formula	space group	case	theory	remark	result
zirconium diarsenide	Pnma, No. 62	n-type conduction	HSE06+SOC	-	Seebeck coefficient at 600 K and a carrier concentration of 1e+19 cm⁻³ -8 uV/K
15R-silicon carbide	-	n-type conduction	r²SCAN+SOC	-	Seebeck coefficient at 600 K and a carrier concentration of 1e+20 cm⁻³ -177 uV/K
lithium barium silicide (LiBa2Si3)	Fddd, No. 70	p-type transport	HSE06+SOC	-	Seebeck coefficient at 600 K and a carrier concentration of 1e+18 cm⁻³ -86 uV/K
C8H7CuO2S	Pc, No. 7	p-type transport	r²SCAN+SOC	-	Seebeck coefficient at 600 K and a carrier concentration of 1e+18 cm⁻³ 555 uV/K; Seebeck coefficient at 600 K and a carrier concentration of 1e+19 cm⁻³ 357 uV/K; Seebeck coefficient at 600 K and a carrier concentration of 1e+20 cm⁻³ 160 uV/K
octalithium silicate	P63cm, No. 185	n-type conduction	HSE06+SOC	-	Seebeck coefficient at 600 K and a carrier concentration of 1e+21 cm⁻³ -41 uV/K
SrBi2Ta2O9	I4/mmm	holes	HSE06+SOC	-	Seebeck coefficient at 600 K and a carrier concentration of 1e+18 cm⁻³ 795 uV/K; Seebeck coefficient at 600 K and a carrier concentration of 1e+19 cm⁻³ 597 uV/K; Seebeck coefficient at 600 K and a carrier concentration of 1e+20 cm⁻³ 399 uV/K; Seebeck coefficient at 600 K and a carrier concentration of 1e+21 cm⁻³ 201 uV/K
Bi2Sn3Te2S4	R-3m, No. 166	n-type conduction	HSE06+SOC	-	Seebeck coefficient at 600 K and a carrier concentration of 1e+18 cm⁻³ -7 uV/K
aluminate sodalite Cd4Al6O12S	-	p-type transport	HSE06+SOC	The holes are so heavy that they may hop rather than move in bands, which the calculation assumes	Seebeck coefficient at 600 K and a carrier concentration of 1e+18 cm⁻³ 883 uV/K; Seebeck coefficient at 600 K and a carrier concentration of 1e+19 cm⁻³ 685 uV/K; Seebeck coefficient at 600 K and a carrier concentration of 1e+20 cm⁻³ 486 uV/K; Seebeck coefficient at 600 K and a carrier concentration of 1e+21 cm⁻³ 287 uV/K
magnetoplumbite-type calcium hexaaluminate	-	n-type conduction	HSE06+SOC	-	Seebeck coefficient at 600 K and a carrier concentration of 1e+18 cm⁻³ -473 uV/K; Seebeck coefficient at 600 K and a carrier concentration of 1e+19 cm⁻³ -279 uV/K; Seebeck coefficient at 600 K and a carrier concentration of 1e+20 cm⁻³ -109 uV/K
iridium zinc boride (Ir2ZnB2)	I4/mmm, No. 139	n-type conduction	HSE06+SOC	-	Seebeck coefficient at 600 K and a carrier concentration of 1e+18 cm⁻³ 21 uV/K; Seebeck coefficient at 600 K and a carrier concentration of 1e+19 cm⁻³ 20 uV/K; Seebeck coefficient at 600 K and a carrier concentration of 1e+20 cm⁻³ 17 uV/K; Seebeck coefficient at 600 K and a carrier concentration of 1e+21 cm⁻³ -29 uV/K
potassium indium bromide (KInBr3)	P-3, No. 147	n-type conduction	r²SCAN+SOC	-	Seebeck coefficient at 600 K and a carrier concentration of 1e+21 cm⁻³ -27 uV/K
cobalt palladium niobium selenide (Co2PdNb4Se12)	C2/m, No. 12	p-type transport	r²SCAN+SOC	The undoped crystal's own electrons and holes change the coefficient by 10 μV/K or more up to 10²⁰ per cm³ at 300 K, up to 10²¹ at 600 K and up to 10²¹ at 900 K, and the second set's often at heavier doping and lower temperature too. Those values, of which some even have their sign reversed, hang on the overlap, and on giving electrons and holes the same relaxation time. r2SCAN can close a real gap	Seebeck coefficient at 600 K and a carrier concentration of 1e+18 cm⁻³ -18 uV/K; Seebeck coefficient at 600 K and a carrier concentration of 1e+19 cm⁻³ -17 uV/K
AgCuHgSiS4	I-4, No. 82	p-type transport	HSE06+SOC	-	Seebeck coefficient at 600 K and a carrier concentration of 1e+18 cm⁻³ 764 uV/K; Seebeck coefficient at 600 K and a carrier concentration of 1e+19 cm⁻³ 566 uV/K; Seebeck coefficient at 600 K and a carrier concentration of 1e+20 cm⁻³ 370 uV/K; Seebeck coefficient at 600 K and a carrier concentration of 1e+21 cm⁻³ 187 uV/K
Pd2As	Cmc21	holes	r²SCAN+SOC	The undoped crystal's own electrons and holes change the coefficient by 10 μV/K or more up to 10²¹ per cm³ at 300 K, up to 10²¹ at 600 K and up to 10²¹ at 900 K, and the second set's often at heavier doping and lower temperature too. Those values, of which some even have their sign reversed, hang on the overlap, and on giving electrons and holes the same relaxation time. r2SCAN can close a real gap. HSE06 gives these bands no gap	Seebeck coefficient at 600 K and a carrier concentration of 1e+21 cm⁻³ 3 uV/K
zirconium titanium nitride (ZrTi2N4)	Cmcm, No. 63	p-type transport	r²SCAN+SOC	The undoped crystal's own electrons and holes change the coefficient by 10 μV/K or more up to 10²¹ per cm³ at 300 K, up to 10²¹ at 600 K and up to 10²¹ at 900 K, and the second set's often at heavier doping and lower temperature too. Those values hang on the overlap, and on giving electrons and holes the same relaxation time. r2SCAN can close a real gap. HSE06 gives these bands no gap	Seebeck coefficient at 600 K and a carrier concentration of 1e+18 cm⁻³ 4 uV/K
Y2TeO6	P212121, No. 19	n-type conduction	HSE06+SOC	-	Seebeck coefficient at 600 K and a carrier concentration of 1e+21 cm⁻³ -25 uV/K